Simulation summary

formula	case	theory	remark	result
InGaZnO₄ in the amorphous phase	O atom (bonded to 1 In and 2 Ga; 2.62 Å from the defect) at interstitial H (charge -1; as H on metal; nearest metals Zn at 1.6 Å, In at 2.1 Å, Zn at 2.8 Å, In at 3.0 Å and Ga at 3.3 Å)	HSE06 on r2SCAN geometries	such values missed their lab check; a learned potential made the glass; usually not the lowest form at this charge	C_Q(¹⁷O) 6.92 MHz
amorphous oxide with a metal composition of In:Ga:Zn = 2:1:2	O atom (bonded to 1 In and 2 Zn; 3.00 Å from the defect) at interstitial H (charge -1; as a hydroxyl; nearest metals Zn at 2.4 Å, Zn at 2.4 Å, Zn at 2.6 Å, In at 2.9 Å and In at 3.0 Å)	LAK on r2SCAN geometries	such values missed their lab check; a learned potential made the glass; it may ionize in a larger cell; metals trap two of the electrons, and in HSE06 such forms are almost never as stable as charge +1; includes a lasting rearrangement of the glass	C_Q(¹⁷O) 4.54 MHz
amorphous indium gallium oxide with an atomic In:Ga ratio of 1:1	O atom (bonded to 3 Ga; 3.11 Å from the defect) at an O vacancy holding two H (charge +2; as one H on metal and a hydroxyl; the missing O was bonded to 1 In and 2 Ga; nearest metals In at 2.0 Å, Ga at 2.2 Å, Ga at 2.2 Å, Ga at 3.2 Å and In at 3.3 Å)	HSE06 on r2SCAN geometries	such values missed their lab check; a learned potential made the glass; the structure isn't a minimum in HSE06	C_Q(¹⁷O) 4.46 MHz
amorphous indium gallium oxide with an atomic In:Ga ratio of 1:2	O atom (bonded to 2 In and 1 Ga; to 2 In and 2 Ga without the defect; 3.16 Å from the defect) at an O vacancy (charge 0; the missing O was bonded to 4 Ga; nearest metals Ga at 1.8 Å, Ga at 2.1 Å, Ga at 2.3 Å, Ga at 2.3 Å and Ga at 3.2 Å)	HSE06 on r2SCAN geometries	such values missed their lab check; a learned potential made the glass	C_Q(¹⁷O) -2.05 MHz
amorphous indium gallium oxide with an atomic In:Ga ratio of 1:5	O atom (bonded to 3 Ga; 2.65 Å from the defect) at interstitial H (charge -1; as H on metal; nearest metals Ga at 1.5 Å, Ga at 2.8 Å, Ga at 3.1 Å, Ga at 3.3 Å and In at 3.4 Å)	HSE06 on r2SCAN geometries	such values missed their lab check; a learned potential made the glass; usually not the lowest form at this charge	C_Q(¹⁷O) 5.75 MHz
amorphous oxide with a metal composition of In:Ga:Zn = 1:1:2	O atom (bonded to 4 Zn at 1.90 to 2.05 Å), pristine, quenched model 5	HSE06 on r2SCAN geometries	such values missed their lab check; a learned potential made the glass	C_Q(¹⁷O) -0.86 MHz
amorphous In-Ga-Zn oxide (In:Ga:Zn = 2:1:1)	O atom (neighbours In at 2.05 Å (which has 4 O), In at 2.07 Å (5 O), In at 2.12 Å (5 O); 2.22 Å from the defect) at an O vacancy (charge +2; the missing O was bonded to 2 In and 2 Ga; nearest metals In at 2.2 Å, In at 2.5 Å, Ga at 2.5 Å, Ga at 2.6 Å and In at 3.0 Å)	LAK on r2SCAN geometries	such values missed their lab check; a learned potential made the glass; includes a lasting rearrangement of the glass	C_Q(¹⁷O) 4.71 MHz; quadrupolar asymmetry parameter η_Q 0.54
amorphous In-Ga oxide (In:Ga = 3:1)	O atom (bonded to 3 In and 1 Ga; 2.71 Å from the defect) at an O vacancy holding two H (charge 0; as two H on metals; the missing O was bonded to 3 In; nearest metals In at 1.9 Å, In at 2.1 Å, In at 2.1 Å, In at 3.7 Å and In at 3.7 Å)	LAK on r2SCAN geometries	such values missed their lab check; a learned potential made the glass	C_Q(¹⁷O) 2.48 MHz
amorphous oxide with a metal composition of In:Ga:Zn = 1:2:1	O atom (bonded to 1 In and 2 Ga; 3.50 Å from the defect) at an O vacancy holding one H (charge +1; as H on metal; the missing O was bonded to 1 Ga and 3 Zn; nearest metals Zn at 1.7 Å, Zn at 1.9 Å, Zn at 2.1 Å, Ga at 2.7 Å and In at 3.5 Å)	LAK on r2SCAN geometries	such values missed their lab check; a learned potential made the glass	C_Q(¹⁷O) 5.77 MHz
amorphous In-Ga-Zn oxide (In:Ga:Zn = 1:3:2)	O atom (bonded to 2 Ga and 1 Zn at 1.85 to 2.00 Å), defect-free, quenched sample 7	HSE06 on r2SCAN geometries	such values missed their lab check; a learned potential made the glass	C_Q(¹⁷O) 6.26 MHz
amorphous indium zinc oxide with an atomic In:Zn ratio of 1:3	O atom (bonded to 2 In and 2 Zn; 2.94 Å from the defect) at interstitial H (charge +1; as a hydroxyl; nearest metals Zn at 2.2 Å, Zn at 2.3 Å, In at 2.7 Å, In at 2.8 Å and Zn at 2.9 Å)	LAK on r2SCAN geometries	such values missed their lab check; a learned potential made the glass; the sign means little, as η is near 1	C_Q(¹⁷O) 1.51 MHz
amorphous In-Ga-Zn oxide (In:Ga:Zn = 1:3:6)	O atom (bonded to 1 In and 3 Zn; 3.43 Å from the defect) at an O vacancy (charge +2; the missing O was bonded to 4 Zn; nearest metals Zn at 2.2 Å, Zn at 2.3 Å, Zn at 2.5 Å, Zn at 2.6 Å and Zn at 2.7 Å)	LAK on r2SCAN geometries	such values missed their lab check; a learned potential made the glass	C_Q(¹⁷O) -3.20 MHz
amorphous In-Ga-Zn oxide (In:Ga:Zn = 4:2:3)	O atom (bonded to 2 In and 1 Zn; 3.25 Å from the defect) at interstitial H (charge -1; as a hydroxyl; nearest metals Zn at 2.4 Å, Zn at 2.4 Å, Ga at 2.5 Å, Zn at 2.6 Å and Ga at 2.8 Å)	HSE06 on r2SCAN geometries	such values missed their lab check; a learned potential made the glass; it may ionize in a larger cell; metals trap two of the electrons, and in HSE06 such forms are almost never as stable as charge +1	C_Q(¹⁷O) 4.13 MHz
amorphous oxide with a metal composition of In:Ga:Zn = 10:1:1	O atom (bonded to 4 In; 3.42 Å from the defect) at an O vacancy holding two H (charge 0; as two H on metals; the missing O was bonded to 3 In and 1 Zn; nearest metals In at 2.1 Å, In at 2.2 Å, Zn at 2.3 Å, In at 3.1 Å and In at 3.2 Å)	r2SCAN	such values missed their lab check; a learned potential made the glass	C_Q(¹⁷O) -2.13 MHz; quadrupolar asymmetry parameter η_Q 0.84
amorphous In-Ga-Zn oxide (In:Ga:Zn = 2:2:1)	O atom (bonded to 2 In and 1 Ga; 3.76 Å from the defect) at interstitial H (charge -1; as H on metal; nearest metals Ga at 1.8 Å, Zn at 1.9 Å, In at 2.0 Å, Ga at 3.3 Å and Zn at 3.7 Å)	HSE06 on r2SCAN geometries	such values missed their lab check; a learned potential made the glass; usually not the lowest form at this charge	C_Q(¹⁷O) 5.41 MHz
amorphous oxide with a metal composition of In:Ga:Zn = 1:1:4	O atom (bonded to 1 Ga and 3 Zn at 1.90 to 2.15 Å), pristine, quenched model 4	LAK on r2SCAN geometries	such values missed their lab check; a learned potential made the glass	C_Q(¹⁷O) -2.74 MHz
amorphous oxide with a metal composition of In:Ga:Zn = 3:1:1	O atom (bonded to 3 In and 1 Ga; 3.29 Å from the defect) at interstitial H (charge +1; as a hydroxyl; nearest metals In at 2.6 Å, In at 2.7 Å, In at 2.8 Å, Ga at 2.8 Å and In at 3.0 Å)	HSE06 on r2SCAN geometries	such values missed their lab check; a learned potential made the glass	C_Q(¹⁷O) 2.66 MHz
amorphous oxide with a metal composition of In:Ga:Zn = 3:1:2	O atom (bonded to 2 In and 1 Zn; 2.93 Å from the defect) at interstitial H (charge -1; as H on metal; nearest metals Zn at 1.7 Å, In at 1.9 Å, In at 2.8 Å, Zn at 3.0 Å and Zn at 3.2 Å)	LAK on r2SCAN geometries	such values missed their lab check; a learned potential made the glass; usually not the lowest form at this charge; includes a lasting rearrangement of the glass	C_Q(¹⁷O) 3.78 MHz